TiCoSn (Pnma)
functional: SevenNet-l3i5 (machine-learned potential)
Voigt–Reuss–Hill shear modulus: 39.76 GPa
aggregate Young's modulus Y (VRH): 107.7 GPa
Poisson's ratio (Voigt–Reuss–Hill average): 0.355
isotropic aggregate V$_P$: 4.875 km s⁻¹
polycrystalline transverse sound velocity: 2.312 km s⁻¹
θ$_D$^el: 302.5 K

Zr4TiIn5 (P4/mmm), neutral In-on-Ti antisite, 40-atom cell, from the pure elements
functional: PET-OMat-S (machine-learned potential)
ΔE$_f$: 0.65 eV

CmO2 (Fm-3m), (111) surface, 9.3 Å film
functional: DFT-HSE06
remark: doubtful
computed band-gap energy: 0.00 eV

BaIrPdIn$_2$ (P4/nmm), neutral native Ir interstitial, 30-atom cell, from the pure elements
functional: DFT-PBEsol
ΔE$_f$: 1.09 eV

In$_2$STe$_2$ (Cm), neutral In vacancy, 35-atom cell, from the pure elements
functional: r2SCAN+D4
remark: doubtful: it includes the strain energy of another functional's geometry
ΔE$_f$: 3.35 eV

Ti$_3$Co$_2$Cu$_3$(10$\bar{1}$0) slab (P$\bar{6}$2m), 5.6 Å film
functional: SevenNet-l3i5 (machine-learned potential)
surface energy per unit area: 2.26 J/m^2

Mn5Fe, (010) film, about 11 Å thick, with Cr for the outermost Mn
functional: DFT-PBEsol
remark: doubtful
net spin moment: 0.02 Bohr magnetons per atom

K$_3$H$_2$F(100) slab (Immm), 5.8 Å film
functional: SevenNet-l3i5 (machine-learned potential)
surface energy per unit area: 0.44 J/m^2

MgCu2SnSe4 (Pmn21), Cd substituting for Cu, 1 in 8
functional: DFT-PBEsol
substitutional energy: -0.04 eV

IrGa$_2$O$_6$(100) slab (Pnnm), 9.0 Å film
functional: DFT-PBEsol
N(E) within ~0.2 eV of E$_F$: 0.565 states/eV per atom

Ti$_5$Ni$_4$P$_4$ (P$\bar{1}$), neutral Ni-on-P antisite, 26-atom cell, from the pure elements
functional: DFT-PBEsol
remark: doubtful: it relaxed to a cell whose proportions differ from the given one's by over 8%
ΔE$_f$: 2.86 eV

Rb$_2$TeCl$_2$Br$_4$(101) slab (I4/m), 6.1 Å film
functional: DFT-HSE06
ionization energy: 6.66 eV